First-principles data

Al₂Ga₂N₃P [P3m1]
functional: DFT (r2SCAN)
a: 3.297 Å
length of lattice vector c: 10.85 Å
ρ_calc: 4.332 g/cm^3
mean nearest-neighbour distance: 1.963 Å
min. Ga–1NN distance: 1.966 Å
longest Ga–neighbour distance in the first coordination sphere: 2.197 Å

HfPtPdCu [I-4m2], +0.8% biaxial strain in the (001) plane
functional: DFT (r2SCAN)
a: 4.018 Å
length of lattice vector c: 7.665 Å
ρ_calc: 14.59 g/cm^3
mean nearest-neighbour distance: 2.776 Å
min. Pt–1NN distance: 2.776 Å
longest Pt–neighbour distance in the first coordination sphere: 2.841 Å